Simulation summary

Within DFT (PBEsol), Ba-alloyed RP Sr4Ti3O10 (2 Sr → Ba per 2 f.u.) (lowest arrangement found, stress-free, space group Cm, the ideal Ruddlesden-Popper cell's axes a ≤ b, single domain at 0 K and fixed strain) (remark: the same calculation in r2SCAN+rVV10 missed its lab check; functionals disagree on whether it's polar; seems to include a switch that may be irreversible; the cell is polar, so this may be a frozen ferroelectric's response) is found to have a large-signal permittivity along b over ±1 MV/cm of 189, an induced polarisation along the b axis at 1 MV/cm, in the stiffer sense of 12.35 μC/cm², an ESD at 1 MV/cm along b (stiffer bias polarity) of 4.52 J/cm³, a P(1 MV/cm) − P(0) along the softer sense of b of 21.02 μC/cm² and an energy storage density at 1 MV/cm along b, in the softer direction of 4.48 J/cm³.
rutile TiO2 with 2 Ti replaced by In and 1 by W in a supercell of 16 formula units (lowest-energy arrangement identified, unstressed, P1, a ≤ b in the ideal rutile setting, single-domain constant-strain response at 0 K) was studied in DFT (PBEsol) (remark: the same calculation in r2SCAN+rVV10 missed its lab check; the rutile cell can't hold a distortion that may lower it; the cell is polar, so this may be a frozen ferroelectric's response; undoped rutile TiO2 comes out much too soft), where its c-axis large-signal dielectric constant κ for a ±1 MV/cm field swing equals 223, its dielectric polarization induced by a c-axis bias of 1 MV/cm of the stiffer polarity equals 17.39 μC/cm², its energy storage density at 1 MV/cm in the stiffer direction along the c axis equals 7.95 J/cm³, its P_ind (1 MV/cm, c axis, softer polarity) equals 21.99 μC/cm² and its volumetric energy density stored on charging to 1 MV/cm along c with the softer bias polarity equals 10.73 J/cm³.
Ruddlesden-Popper Sr5Ti4O13 with 1 Hf for Ti in 2 formula units (stress-free, space group C2, the ideal Ruddlesden-Popper cell's axes a ≤ b, single domain at 0 K and fixed strain) was studied in r²SCAN+rVV10 with PBEsol's Born charges and ε∞ (remark: this method missed its lab check; functionals disagree on whether it's polar), where its dielectric constant along a between fields of ±1 MV/cm equals 139, its dielectric polarisation induced along a by a 1 MV cm⁻¹ field equals 12.26 μC/cm² and its stored energy density at 1 MV/cm along a equals 4.54 J/cm³.
the 8-formula-unit perovskite SrZrO3 cell containing 2 Na in place of Sr and 1 vacant O site (0 K clamped monodomain response, lowest-energy atomic arrangement found, zero-stress geometry in Pm, axes apc ≤ bpc ≤ cpc) was studied in DFT (LDA) (remark: not checked against measurements; the cell is polar, so this may be a frozen ferroelectric's response), where its c-axis large-signal dielectric constant κ for a ±1 MV/cm field swing equals 32.9, its c-axis induced polarization at E = 1 MV/cm equals 2.83 μC/cm² and its energy stored per unit volume in a 1 MV/cm field parallel to c equals 1.41 J/cm³.
a rutile cell of 16 TiO2 formula units with 1 Ti replaced with La and 1 Li inserted interstitially (lowest-energy arrangement identified, unstressed, P1, a ≤ b in the ideal rutile setting, single-domain constant-strain response at 0 K) was studied in DFT (LDA) (remark: the same calculation in r2SCAN+rVV10 missed its lab check; the rutile cell is partly reconstructed; the rutile cell can't hold a distortion that may lower it; undoped rutile TiO2 comes out much too soft), where its c-axis large-signal dielectric constant κ for a ±1 MV/cm field swing equals 193, its dielectric polarization induced by a c-axis bias of 1 MV/cm of the stiffer polarity equals 16.77 μC/cm², its energy storage density at 1 MV/cm in the stiffer direction along the c axis equals 8.33 J/cm³, its P_ind (1 MV/cm, c axis, softer polarity) equals 17.24 μC/cm² and its volumetric energy density stored on charging to 1 MV/cm along c with the softer bias polarity equals 8.57 J/cm³.
rock-salt CaO with 2 Zn for Ca in 16 formula units (one quasi-random cell, stress-free, space group Fmm2, pseudocubic axes a ≤ b ≤ c, single domain at 0 K and fixed strain) was studied in r²SCAN+rVV10 with PBEsol's Born charges and ε∞ (remark: not checked against measurements; functionals disagree on whether it's polar), where its dielectric constant along a between fields of ±1 MV/cm equals 31.1, its dielectric polarisation induced along a by a 1 MV cm⁻¹ field equals 2.67 μC/cm² and its stored energy density at 1 MV/cm along a equals 1.28 J/cm³.
Ti-site-substituted CaTiO3 in the perovskite structure (1 C per 8 f.u.) (zero-stress equilibrium, P1 structure, pseudocubic a ≤ b ≤ c, single domain, 0 K, fixed strain) was studied in r²SCAN+rVV10 with PBEsol's Born charges and ε∞ (remark: this method missed its lab check; seems to include a switch that may be irreversible; the cell is polar, so this may be a frozen ferroelectric's response; r2SCAN+rVV10 overestimates undoped CaTiO3's permittivity), where its c-axis large-signal dielectric constant κ for a ±1 MV/cm field swing equals 100, its dielectric polarization induced by a c-axis bias of 1 MV/cm of the stiffer polarity equals 6.07 μC/cm², its energy storage density at 1 MV/cm in the stiffer direction along the c axis equals 2.80 J/cm³, its P_ind (1 MV/cm, c axis, softer polarity) equals 11.53 μC/cm² and its volumetric energy density stored on charging to 1 MV/cm along c with the softer bias polarity equals 5.21 J/cm³.
Within DFT (LDA), perovskite SrTiO3 with 2 Pb for Sr in 8 formula units (one quasi-random cell, stress-free, space group Pm, pseudocubic axes a ≤ b ≤ c, single domain at 0 K and fixed strain) (remark: the same calculation in r2SCAN+rVV10 missed its lab check; the cell is polar, so this may be a frozen ferroelectric's response; omits the quantum motion that keeps real SrTiO3 non-polar) is found to have a dielectric constant along a between fields of ±1 MV/cm of 255, a dielectric polarisation induced along a by a 1 MV cm⁻¹ field of 22.45 μC/cm² and a stored energy density at 1 MV/cm along a of 7.05 J/cm³.
(In, Nb) co-doped BaZrO3 perovskite (1 In and 1 Nb on Zr sites per 8 f.u.) (lowest-energy arrangement found, stress-free, space group P-1, pseudocubic axes with a ≤ b ≤ c, single domain at 0 K, clamped strain) was studied in DFT (PBEsol) (remark: not checked against measurements; its symmetry isn't settled), where its dielectric constant along a between fields of ±1 MV/cm equals 74.9, its dielectric polarisation induced along a by a 1 MV cm⁻¹ field equals 6.54 μC/cm² and its stored energy density at 1 MV/cm along a equals 3.10 J/cm³.
Within DFT (LDA), (La, Na) co-doped SrZrO3 perovskite (1 La and 1 Na on Sr sites per 8 f.u.) (0 K clamped monodomain response, lowest-energy atomic arrangement found, zero-stress geometry in Pm, axes apc ≤ bpc ≤ cpc) (remark: not checked against measurements; the cell is polar, so this may be a frozen ferroelectric's response) is found to have a large-signal permittivity along b over ±1 MV/cm of 33.0, an induced polarisation along the b axis at 1 MV/cm, in the stiffer sense of 2.82 μC/cm², an ESD at 1 MV/cm along b (stiffer bias polarity) of 1.40 J/cm³, a P(1 MV/cm) − P(0) along the softer sense of b of 2.86 μC/cm² and an energy storage density at 1 MV/cm along b, in the softer direction of 1.42 J/cm³.
Within r²SCAN+rVV10 with PBEsol's Born charges and ε∞, a rutile cell of 16 TiO2 formula units with 1 Ti replaced with Y and 1 Li inserted interstitially (lowest-energy arrangement identified, unstressed, P1, a ≤ b in the ideal rutile setting, single-domain constant-strain response at 0 K) (remark: this method missed its lab check; the rutile cell can't hold a distortion that may lower it; undoped rutile TiO2 comes out much too soft) is found to have a c-axis large-signal dielectric constant κ for a ±1 MV/cm field swing of 197, a dielectric polarization induced by a c-axis bias of 1 MV/cm of the stiffer polarity of 17.18 μC/cm², an energy storage density at 1 MV/cm in the stiffer direction along the c axis of 8.37 J/cm³, a P_ind (1 MV/cm, c axis, softer polarity) of 17.52 μC/cm² and a volumetric energy density stored on charging to 1 MV/cm along c with the softer bias polarity of 8.49 J/cm³.
Within DFT (PBEsol), Ba-alloyed RP Sr5Ti4O13 (4 Sr → Ba per 2 f.u.) (lowest arrangement found, stress-free, space group Fmm2, the ideal Ruddlesden-Popper cell's axes a ≤ b, single domain at 0 K and fixed strain) (remark: the same calculation in r2SCAN+rVV10 missed its lab check; functionals disagree on how polar it is; seems to include a switch that may be irreversible; the cell is polar, so this may be a frozen ferroelectric's response) is found to have a large-signal permittivity along b over ±1 MV/cm of 219, an induced polarisation along the b axis at 1 MV/cm, in the stiffer sense of 8.91 μC/cm², an ESD at 1 MV/cm along b (stiffer bias polarity) of 3.72 J/cm³, a P(1 MV/cm) − P(0) along the softer sense of b of 29.72 μC/cm² and an energy storage density at 1 MV/cm along b, in the softer direction of 3.94 J/cm³.
rutile TiO2 with 2 Ti replaced by Ga and 1 by W in a supercell of 16 formula units (most stable configuration found, relaxed to zero stress, Fmm2, undistorted rutile axes a ≤ b, single-domain at 0 K, fixed strain) was studied in DFT (PBEsol) (remark: the same calculation in r2SCAN+rVV10 missed its lab check; the cell is polar, so this may be a frozen ferroelectric's response; undoped rutile TiO2 comes out much too soft), where its large-signal permittivity along b over ±1 MV/cm equals 201, its induced polarisation along the b axis at 1 MV/cm equals 17.70 μC/cm² and its b-axis energy storage density (ESD) at 1 MV/cm equals 6.29 J/cm³.
Within r²SCAN+rVV10 with PBEsol's Born charges and ε∞, perovskite-phase BaTiO3 with Na occupying 1 of the Ba sites and Nb occupying 1 of the Ti sites in 8 formula units (1 SQS cell, unstressed, sp. gr. R3m, apc ≤ bpc ≤ cpc, monodomain, 0 K, const. strain) (remark: this method missed its lab check; the cell is polar, so this may be a frozen ferroelectric's response) is found to have a c-axis large-signal dielectric constant κ for a ±1 MV/cm field swing of 71.5, a dielectric polarization induced by a c-axis bias of 1 MV/cm of the stiffer polarity of 5.12 μC/cm², an energy storage density at 1 MV/cm in the stiffer direction along the c axis of 2.26 J/cm³, a P_ind (1 MV/cm, c axis, softer polarity) of 7.36 μC/cm² and a volumetric energy density stored on charging to 1 MV/cm along c with the softer bias polarity of 3.90 J/cm³.
Within DFT (PBEsol), perovskite-phase BaZrO3 with Nb occupying 1 of the Zr sites and N occupying 1 of the O sites in 8 formula units (most stable configuration found, fully relaxed, P4 symmetry, pseudocubic a ≤ b ≤ c, clamped single-domain values at 0 K) (remark: not checked against measurements) is found to have a large-signal permittivity along b over ±1 MV/cm of 67.6, an induced polarisation along the b axis at 1 MV/cm of 5.89 μC/cm² and a b-axis energy storage density (ESD) at 1 MV/cm of 2.92 J/cm³.
Within DFT (LDA), a (101) superlattice of rutile TiO2 and HfO2 (3 and 1 cation planes in turn, stress-free, space group P21/c, the ideal rutile cell's axes, single domain at 0 K and fixed strain) (remark: the same calculation in r2SCAN+rVV10 missed its lab check; the rutile cell can't hold a distortion that may lower it; functionals disagree on whether it's polar; undoped rutile TiO2 comes out much too soft) is found to have an εr (E ⊥ layers, between ±1 MV/cm) of 103, an electric-field-induced polarisation along the stacking direction at 1 MV/cm of 8.99 μC/cm² and an energy stored per unit volume at 1 MV/cm along the layer normal of 4.45 J/cm³.
a (111) superlattice of perovskite SrZrO3 and BaZrO3 (3 and 1 cation planes in turn, stress-free, space group P21, pseudocubic axes a ≤ b ≤ c, single domain at 0 K and fixed strain) was studied in DFT (PBEsol) (remark: not checked against measurements; the cell is polar, so this may be a frozen ferroelectric's response), where its εr (E ⊥ layers, between ±1 MV/cm) equals 42.6, its electric-field-induced polarisation along the stacking direction at 1 MV/cm equals 3.68 μC/cm² and its energy stored per unit volume at 1 MV/cm along the layer normal equals 1.84 J/cm³.
perovskite BaZrO3 with 2 La substituting for Ba and 1 Ba vacancy per 8 formula units (0 K clamped monodomain response, lowest-energy atomic arrangement found, zero-stress geometry in Pm, axes apc ≤ bpc ≤ cpc) was studied in r²SCAN+rVV10 with PBEsol's Born charges and ε∞ (remark: not checked against measurements; the cell is polar, so this may be a frozen ferroelectric's response), where its large-signal permittivity along b over ±1 MV/cm equals 62.2, its induced polarisation along the b axis at 1 MV/cm, in the stiffer sense equals 5.04 μC/cm², its ESD at 1 MV/cm along b (stiffer bias polarity) equals 2.49 J/cm³, its P(1 MV/cm) − P(0) along the softer sense of b equals 5.80 μC/cm² and its energy storage density at 1 MV/cm along b, in the softer direction equals 3.05 J/cm³.
Within r²SCAN+rVV10 with PBEsol's Born charges and ε∞, Ca-alloyed RP Sr5Ti4O13 (1 Sr → Ca per 2 f.u.) (stress-free, space group P1, the ideal Ruddlesden-Popper cell's axes a ≤ b, single domain at 0 K and fixed strain) (remark: this method missed its lab check; the cell is polar, so this may be a frozen ferroelectric's response) is found to have a dielectric constant along a between fields of ±1 MV/cm of 163, a field-induced polarization along a at 1 MV/cm (stiffer sense) of 14.22 μC/cm², a volumetric energy density on charging to 1 MV cm⁻¹ in the dielectrically stiffer sense along a of 5.23 J/cm³, a P_ind at 1 MV/cm along the more polarizable of +a and −a of 14.48 μC/cm² and a capacitive energy density at an a-axis electric field of 1 MV/cm with the softer polarity of 5.33 J/cm³.
Within DFT (LDA), (Y, Ta) co-doped BaZrO3 perovskite (1 Y and 1 Ta on Zr sites per 8 f.u.) (lowest-energy arrangement found, stress-free, space group P4/m, pseudocubic axes with a ≤ b ≤ c, single domain at 0 K, clamped strain) (remark: not checked against measurements) is found to have a large-signal permittivity along b over ±1 MV/cm of 58.1, an induced polarisation along the b axis at 1 MV/cm of 5.05 μC/cm² and a b-axis energy storage density (ESD) at 1 MV/cm of 2.50 J/cm³.
Within DFT (PBEsol), Be-substituted rocksalt CaO (4 Be_Ca per 16-f.u. cell) (constant-strain, single-domain values at 0 K for one stress-free quasirandom P1 structure, pseudocubic axes ordered a ≤ b ≤ c) (remark: not checked against measurements) is found to have a large-signal permittivity along b over ±1 MV/cm of 12.2, an induced polarisation along the b axis at 1 MV/cm, in the stiffer sense of 0.99 μC/cm², an ESD at 1 MV/cm along b (stiffer bias polarity) of 0.49 J/cm³, a P(1 MV/cm) − P(0) along the softer sense of b of 0.99 μC/cm² and an energy storage density at 1 MV/cm along b, in the softer direction of 0.50 J/cm³.
rutile TiO2 with 4 Ti replaced by Mg and 8 by Sb in a supercell of 12 formula units (most stable ordering found, relaxed to zero stress, space group P42/mnm, a ≤ b in the undistorted rutile cell, single domain at 0 K, clamped lattice) was studied in DFT (PBEsol) (remark: the same calculation in r2SCAN+rVV10 missed its lab check; undoped rutile TiO2 comes out much too soft), where its large-signal permittivity along b over ±1 MV/cm equals 12.0, its induced polarisation along the b axis at 1 MV/cm equals 0.97 μC/cm² and its b-axis energy storage density (ESD) at 1 MV/cm equals 0.48 J/cm³.
Within r²SCAN+rVV10 with PBEsol's Born charges and ε∞, Ruddlesden-Popper Sr5Ti4O13 with 2 Al on Ti sites and 1 O vacancy per 2 formula units (lowest-energy ordering found, stress-free, C2 symmetry, axes from the undistorted Ruddlesden-Popper structure (a ≤ b), single-domain clamped crystal at 0 K) (remark: this method missed its lab check; the cell is polar, so this may be a frozen ferroelectric's response) is found to have a large-signal permittivity along b over ±1 MV/cm of 73.8, an induced polarisation along the b axis at 1 MV/cm of 6.45 μC/cm² and a b-axis energy storage density (ESD) at 1 MV/cm of 2.94 J/cm³.